First-principles data

SrAu₂GeSe₄ (space group #23) / r2SCAN+rVV10 shifted to the HSE06 gap / a-axis refractive index at 589 nm 3.28 / RI at 589 nm (along b) 2.87 / index of refraction for c-polarized light (589 nm) 3.30